Calculated properties

Crystal & Space group & System & Theory & Remark & Result \\
\hline
purple plague (AuAl2) & Fm-3m, no. 225 & Al lattice sites left vacant at random, concentration 9% on the aluminum sublattice, 5.8 per 100 sites overall & PBEsol & - & D_calc 7.67 g/cm³; volume dilatation referred to a perfect lattice of as many sites (uncertain by no less than 0.5 percentage points) -1.2 % \\
phenol adsorbed on bare Rh(111) & - & coverage 1.01 per nm², intact & rev-vdW-DF2 & the same calculation in r2SCAN+rVV10 missed its lab check & adsorbate binding energy Eb (more negative = stronger binding) -2.49 eV \\
MoF4(ads) → MoF3(ads) + F(ads) on the Mo(321) surface & - & - & optB88-vdW//rev-vdW-DF2 & this method puts whole depositions too far uphill & ΔrE for separately adsorbed species -0.68 eV \\
TaP & I41md & free-standing 1.71 nm thick (001) film, 12 atomic layers, unlike faces with the top one Ta-terminated, 300 K, current along the less conductive in-plane <100> axis & PBEsol on rescaled r²SCAN geometries & not checked against measurements; functionals differ widely on its moments & G_ball/W (ΔEF = -0.2 eV) 10.3 G₀/nm; G_ball/W (ΔEF = -0.1 eV) 9.96 G₀/nm; G_ball/W (ΔEF = +0.1 eV) 7.18 G₀/nm; G_ball/W (ΔEF = +0.2 eV) 5.83 G₀/nm \\